compound	space group	case	method	remark	result
Ga₃Sb₃Te₄Se₂	P1̄, No. 2	same cell size and shape as Ga₃Bi₃Te₄Se₂	DFT-PBEsol	-	lowest zone-centre optic mode frequency (negative when imaginary) -43.41 cm-1
Mg4Mn4Si3Ge	I4mm	+1.5% uniaxial strain along [110]	DFT-HSE06	not the ground state	magnetization M 1.4 μB/atom
TaCdAg	P4/nmm, No. 129	-	DFT-r2SCAN	-	ρλ along the c-axis 30.32 10⁻¹⁶ Ω m²
CsCl-type RhAl	-	+2% biaxial strain parallel to (111), zero out-of-plane strain	optPBE-vdW	-	lowest zone-centre optic mode frequency (negative when imaginary) 233.5 cm-1
Ni₃Al	Fm3̄m, No. 225	-	DFT-HSE06	-	mean atomic volume 11 Å^3/atom
Ti₆Ga₂C	P6̄2m, No. 189	-	MACE-MPA-0 (machine-learned potential)	-	lowest zone-centre optic mode frequency (negative when imaginary) 78.06 cm-1
SrVF₆	R3̄m, No. 166	same cell size and shape as BaVF₆	DFT-PBEsol	without LO-TO splitting	maximum zone-center phonon frequency (no LO-TO splitting) 588 cm-1
ordered GaI₁.₅Br₀.₅	C2, No. 5	-	rVV10	-	formation energy per atom -0.8 eV per atom
MoPt₂Zn	P4/mmm, No. 123	-	DFT-PBEsol	-	elastic stiffness coefficient c13 182.9 GPa; elastic stiffness coefficient c33 316.6 GPa; elastic stiffness coefficient c44 110.9 GPa; νH 0.301; longitudinal sound velocity vl (polycrystalline) 4.929 km/s; shear sound speed (polycrystalline) 2.629 km/s
Mg₃PI₃	Pm, No. 6	-	DFT-PBEsol	without LO-TO splitting	maximum zone-center phonon frequency (no LO-TO splitting) 412 cm-1
double perovskite Ba₂MgTeO₆	-	-	DFT-PBEsol	-	static k value 15
TaNb₃C₂N₂	P3m1, No. 156	-	r2SCAN+SOC	-	mean atomic volume 11 Å^3/atom